DFT results

## AlRu (Pm3̄m), S at a vacancy trap on the Ru sublattice, S coordinated by 7 Ru and 4 Al, one Al displaced from its lattice site onto the Ru sublattice
RPBE on rescaled r2SCAN geometries results
remark: not checked against measurements
Eb of interstitial S to the vacancy (no ZPE, Eb > 0 for attraction): 2.90 eV
vacancy trap binding energy for the sulfur interstitial (attraction positive, r2SCAN ZPVE included): 2.93 eV

## α-cristobalite SiO₂(101) slab terminated by 4.9 single Si–OH groups per nm² of surface, etch step (*O)SiF3 + H2S(g) → *OH + SiF3(SH)(g) (H2S breaking the last Si-O back bond; once the site has reacted with 2 HF), cell area 1.63 nm²
transition-state theory on HSE06-D3(BJ)//r2SCAN+rVV10 results
remark: r2SCAN+rVV10 missed its lab check on barriers
log10 of the rate of passage through the TS in s⁻¹ per free site from the gas-phase reactant at 1 Torr and 25 °C: -22.4
log10 of the rate of passage through the TS in s⁻¹ per free site from the gas-phase reactant at 1 Torr and 250 °C: -12.2
log10 of the rate of passage through the TS in s⁻¹ per free site from the gas-phase reactant at 1 Torr and 600 °C: -6.6
common logarithm of the rate coefficient in s⁻¹ for crossing the barrier from the adsorbed state at 25 °C: -19.8
common logarithm of the rate coefficient in s⁻¹ for crossing the barrier from the adsorbed state at 250 °C: -6.5
common logarithm of the rate coefficient in s⁻¹ for crossing the barrier from the adsorbed state at 600 °C: 0.5